Crystal; Symmetry; Case; Method; Result
Sc4N3; R-3m, #166; -; r2SCAN meta-GGA; atomic volume 13.4 Å3/atom
Sb2Te3; C2/m; temperature: 600, bands: hse06, carriers: electrons, doping: 19; phonons at Γ and the response to a field (r2SCAN+rVV10); "zero-frequency dielectric constant ε(0) given to AMSET 81.1; effective polar phonon frequency in energy units 15 meV"